Computed values

Calculations on Sr3Si5 [P31m] with r²SCAN yield a mean density of states in a window of roughly ±0.4 eV centred on EF of 0.273 states/eV per atom.